{"formula": "hydroxylated w-ZnO(0001) with a bridging OH coverage of 5.6 nm⁻²", "case": "surface Zn atom (bonded to 3 O, and to O of the adsorbate; 1.2 Å below the adsorbate-free surface's top heavy atom; one of 2 alike) beside intact adsorbed HCOOH, coverage 0.92 per nm²", "xc": "r2SCAN ΔSCF on r2SCAN+rVV10 geometries", "remark": "the slab has an unscreened polarization field; the slab's own field lowers the top's lines by roughly 0.2 eV against the substrate's; its calibration, in a metal, may not carry over; at best metastable, as a reacted form is lower; a bond of the surface opens", "EB(Zn 2p3/2) (adsorbate-free surface E_vac = 0, calibrated to one experimental line) [eV]": 1024.30}